crystal & symmetry & system & theory & remark & result \\
\hline
Mg$_2$CdS$_3$(010) surface & Fdd2, no. 43 & 6.0 Å slab & DFT-HSE06 & - & calculated smallest direct gap 3.707 eV \\
La$_2$Zn$_4$SnGe$_3$ & P$\bar{4}$m2, no. 115 & - & optPBE-vdW & - & D(E) averaged from about 0.4 eV below to about 0.4 eV above E$_F$ 0.431 states/eV per atom \\
Y$_3$Al$_4$Ge$_2$ & P31m, no. 157 & neutral $\mathrm{N_{i}}$, supercell of 27 atoms & HISS & - & D(E) averaged from about 0.4 eV below to about 0.4 eV above E$_F$ 0.267 states/eV per atom \\
InAl$_2$GaP$_3$As & Pm, no. 6 & - & evGW0@PBEsol & - & calculated energy gap 2.1 eV \\
Pt2AuZn6 & C2/m & (010) surface, 7.6 Å film & SG4 & - & electron work function 4.4 eV \\
α-V$_2$O$_5$ & - & $\mathrm{Re_{V}}$, substitution level 1/8 & DFT-HSE06 & - & calculated energy gap between occupied and unoccupied states 1.587 eV; cell spin magnetic moment 2 μB; largest local magnetic moment (spin contribution) 0.746 μB \\
cubic CaSiO3 perovskite & Pm-3m & Pb substituting for Ca, 25% Pb & DFT-HSE06 & - & lattice parameter a 3.603 angstrom; ⟨d$_{NN}$⟩ (dopant site, 12-fold coordination) 2.583 angstrom; volume change per atom 3.012 % \\
Y$_2$FeC$_2$(001) surface & C2/m, no. 12 & 22.5 Å slab & DFT-PBEsol & - & mean nearest-neighbour distance 2.043 angstrom; film thickness t from the outermost nuclear positions 21.17 angstrom; shortest interatomic contact 1.762 angstrom \\
BaPbSrCaTe4 & P2/m & - & DFT-PBEsol & doubtful & m$_e$* 0.37 m_0 \\
Zn$_3$CoTe$_4$O$_{12}$ & P$\bar{1}$, no. 2 & - & PBEsol+DMFT & - & largest paramagnetic-state d-shell local moment at long times 2.890 μB; instantaneous d-shell moment (maximum over sites) 2.912 μB \\
In2S2Se & - & Sb substituting for Se in a sheet, 11.1% Sb & HISS & - & largest local magnetic moment (spin contribution) 0.354 μB \\
Ni5AuSn2 & Ama2 & neutral Au vacancy, 48-atom cell & DFT-HSE06 & - & D(E) averaged from about 0.4 eV below to about 0.4 eV above E$_F$ 0.396 states/eV per atom \\
Sc$_4$Ni$_3$PtSe$_{14}$ & R$\bar{3}$m, no. 166 & - & DFT-PBEsol & - & mean atomic volume 20 A^3/atom \\
Co$_2$AuSe$_4$ & I4$_1$/amd, no. 141 & neutral $\mathrm{B_{i}}$, 28-atom simulation cell, with respect to the elemental phases & DFT-PBEsol & - & energy of formation 1.4 eV \\
Hf$_2$TaSe$_3$Te$_3$ & Cm, no. 8 & - & DFT (LDA) & doubtful: it includes the strain energy of another functional's geometry & enthalpy of formation -0.9 eV atom⁻¹ \\
SrLa$_2$O$_4$ & Cmcm, no. 63 & $\mathrm{Ba_{La}}$, 25% Ba doping & DFT-r2SCAN & - & cell spin magnetic moment 1 μB \\
RuPdGa2 & Fm-3m & (110) surface, 10.7 Å film & HSEsol & - & electron work function 4.9 eV \\
Hf$_4$PtS$_{10}$ & C2/m, no. 12 & 2D slab, 1-layer slab & r2SCAN+D3(BJ) & - & cleaving energy 0.3 J/m2 \\
MgScNiCu(110) surface & F$\bar{4}$3m, no. 216 & 6.6 Å slab & TASK & - & D(E) averaged from about 0.2 eV below to about 0.2 eV above E$_F$ 0.716 states/eV per atom \\
ScCo & Pm$\bar{3}$m, no. 221 & - & HSE03 & - & largest local magnetic moment (spin contribution) 1.250 μB \\
Ca$_2$Co$_4$Ge$_3$P & P4mm, no. 99 & neutral $\mathrm{V_{Co}}$ (next to 4 Ge), supercell of 40 atoms & DFT-PBEsol & - & D(E) averaged from about 0.4 eV below to about 0.4 eV above E$_F$ 0.633 states/eV per atom; spin polarisation near the Fermi level 5.14 %; cell spin magnetic moment 1.344 μB; largest local magnetic moment (spin contribution) 0.200 μB \\
TaNi6Cu5 & P2/m & (001) surface, 12.2 Å film & r2SCAN+rVV10 & - & specific surface energy 2.2 J/m2 \\
NaTaO$_3$ & Cmcm, no. 63 & neutral $\mathrm{V_{O}}$ (site 3 of 3), 40-atom simulation cell, with respect to the elemental phases & WC & doubtful: it includes the strain energy of another functional's geometry & energy of formation 6.4 eV \\
Au3Cu & Pm-3m & Cr substituting for Au, 8.33% Cr & DFT-PBEsol & - & D(E) averaged from about 0.4 eV below to about 0.4 eV above E$_F$ 0.327 states/eV per atom; spin polarisation near the Fermi level 8.61 %; cell spin magnetic moment 4.185 μB; largest local magnetic moment (spin contribution) 3.542 μB \\
Ba$_2$CdAsBi(100) surface & Cmc2$_1$, no. 36 & 4.7 Å slab & DFT-r2SCAN & - & specific surface energy 0.6 J/m2 \\
Cu2ZnSiS2Se2 & P1 & - & B3LYP & - & calculated energy gap 2.4 eV \\
Pd$_8$Cu$_2$In & C2/m, no. 12 & - & r2SCAN+SOC & doubtful: it includes the strain energy of another functional's geometry & enthalpy of formation -0.2 eV atom⁻¹ \\
CuAl$_5$(101) surface & P4/mmm, no. 123 & 8.2 Å slab & HISS & - & electron work function 3.9 eV \\
TiMn$_2$Sb & Fm$\bar{3}$m, no. 225 & neutral $\mathrm{V_{Sb}}$, 32-atom simulation cell, with respect to the elemental phases & r2SCAN+rVV10 & doubtful & energy of formation 2.6 eV \\
rhombohedral LaCuO$_3$ & - & neutral $\mathrm{V_{Cu}}$, supercell of 40 atoms & DFT-r2SCAN & - & mean outward NN displacement Δr around the defect 0.092 angstrom; largest host-atom relaxation distance 0.146 angstrom \\
Ba2AgCu & P21/m & (010) surface, 6.9 Å film & DFT-r2SCAN & - & electron work function 2.4 eV \\
TaNbSbO7F & Amm2 & - & mBJ & doubtful & direction-averaged hole mass m$_h$ (harmonic mean) 2.708 m_0 \\